Calculations on GaAl6N7 (Imm2) with revTPSS yield a theoretical largest spacing between adjacent energy levels near the Fermi level of 2.995 eV and a theoretical energy separation between the highest filled and lowest empty states of 2.995 eV.
With HSE06 hybrid DFT, we obtain for a neutral Zn monovacancy (site 1 of 7) in ordered Cd0.125Zn0.875Se0.125Te0.875 (P1) (periodic cell with 32 atoms) a theoretical largest spacing between adjacent energy levels near the Fermi level of 1.696 eV and a theoretical energy separation between the highest filled and lowest empty states of 0.000 eV.
Calculations on a Bi atom occupying a Te lattice site (next to 2 Cd and 2 Mg) in ordered Mg0.25Cd0.75Te (Amm2) (1 of 16 replaced) with DFT (PBEsol) yield a theoretical largest spacing between adjacent energy levels near the Fermi level of 0.666 eV and a theoretical energy separation between the highest filled and lowest empty states of 0.000 eV.
With HSE06 hybrid DFT, we obtain for Sn substituting for Ga (next to 2 As and 2 P) in Ga3PAs2 (C222) (16.7% Sn) a theoretical largest spacing between adjacent energy levels near the Fermi level of 1.003 eV and a theoretical energy separation between the highest filled and lowest empty states of 0.000 eV.